Simulation summary

According to r²SCAN, the Sb_{Ge}-Al_{Ge} complex in Ge (at the measured lattice, charge 0, atom: Ge with 1 Al at 2.43 Å and 3 Ge at 2.44 Å, 2.4 Å from the defect) has a ground-state q_Bader(Ge) of -0.50 e and a change in Ge Bader charge relative to the perfect crystal of -0.50 e.